DFT results

orthorhombic Zr₂Ir₂Ga (No. 71) | r²SCAN | size of the Ir NMR quadrupolar coupling CQ: 494 MHz | maximum iridium nuclear quadrupole resonance (NQR) frequency: 270 MHz